{"compound": "hydroxylated monoclinic HfO2(-111) slab carrying 2.3 terminal OH groups, 2.3 bridging OH groups and 2.3 H2O molecules per square nanometer of surface", "system": "C atom (bonded to H and 2 O) of intact adsorbed HCOOH, coverage 0.76 × 10¹⁴ cm⁻²", "method": "PBEsol ΔSCF on r2SCAN+rVV10 geometries", "remark": "its lab check passed, but had no case like this; at best metastable, as a reacted form is lower; less sure, as electrons probably drifted into a level that the hole pulls down", "EB(C 1s) (adsorbate-free surface E_vac = 0, calibrated to one experimental line) [eV]": 293.82}
{"compound": "hydroxylated α-Al2O3(0001) surface with 15.3 bridging OH groups per nm²", "system": "C atom (in C5O5W; bonded to O and W; C-O 1.15 Å, C-W 2.04 Å; one of 4 alike) of the adsorbed product of the step W(CO)6 → W(CO)5* + CO, coverage 0.73 × 10¹⁴ cm⁻²", "method": "HSE06 ΔSCF on r2SCAN+rVV10 geometries", "remark": "its lab check passed, but had no case like this; the product may have lower forms", "EB(C 1s) (adsorbate-free surface E_vac = 0, calibrated to one experimental line) [eV]": 291.60}